{"compound": "clean tungsten (110) versus OH-terminated amorphous SiO2 (4.1 OH/nm²)", "system": "initial uptake of HfCl4 after the inhibitor iodoethane (100 Pa; a full layer wherever it stays), precursor partial pressure 10 Pa", "method": "transition-state theory on rev-vdW-DF2//r2SCAN+rVV10 (no better than guessing on published processes)", "remark": "this method missed its lab check on sticking probabilities; first steps on ideal surfaces, not a film's selectivity; one patch of a glass that a learned potential made; the limits are for a further step that takes 1 s or no time; the slab has a lower form; this approach missed its lab check on selectivity; uptake on W(110) is rough", "lower estimate of log10 of the relative uptake rate, W(110) vs. SiO2, at T = 150 °C": -17.9, "lower estimate of log10 of the relative uptake rate, W(110) vs. SiO2, at T = 250 °C": -17.5, "lower estimate of log10 of the relative uptake rate, W(110) vs. SiO2, at T = 350 °C": -16.9, "upper bound of log_10(r_W(110)/r_SiO2), r = uptake rate, at 150 °C": -4.9, "upper bound of log_10(r_W(110)/r_SiO2), r = uptake rate, at 250 °C": -4.5, "upper bound of log_10(r_W(110)/r_SiO2), r = uptake rate, at 350 °C": -3.8}